DFT results

formula	space group	functional	calculated smallest valence-to-conduction band separation at the same k-point [eV]	calculated band gap including spin-orbit coupling [eV]	D_calc [g cm⁻³]	decomposition energy (negative if stable) [meV/atom]
LiGaAl2O2N2	P21	HSE06	4.80	4.80	3.78	33